Calculated properties

| compound | space group | case | method | remark | result |
|---|---|---|---|---|---|
| cobalt disilicide | - | close-packed ledge of type A, with a fourfold microfacet, on (111)-oriented surfaces, fluorite structure, unreconstructed, full Si-Co-Si trilayer termination, single-layer step on vicinal (335), terrace width 11.9 Å, most stable edge in PBEsol at midpoint chemical potentials, lowest-coordinated edge atom 5-fold Si, 1 excess Si per period relative to bulk and terraces | RPBE on rescaled PBEsol geometries | the same calculation in r2SCAN+rVV10 missed its lab check | formation energy per step period at the center of the chemical potential range bounded by the pure elements 807 meV; ledge energy per unit length at the centre of the chemical potential window set by the pure elements 211.8 meV/Å; formation energy per step period at the chemical potential of elemental cobalt 1125 meV; formation energy per step period at the chemical potential of elemental silicon 489 meV |
| copper | Fm-3m | ledge along [011] on the (100)-oriented surface, obtained from the unreconstructed stepped (3 -1 1) surface with single-layer steps and 3.8 Å terraces | DFT (PBEsol) | the same calculation in r2SCAN+rVV10 missed its lab check | step formation energy E_step per unit cell along the step 186 meV; ledge energy per unit length 73.8 meV/Å |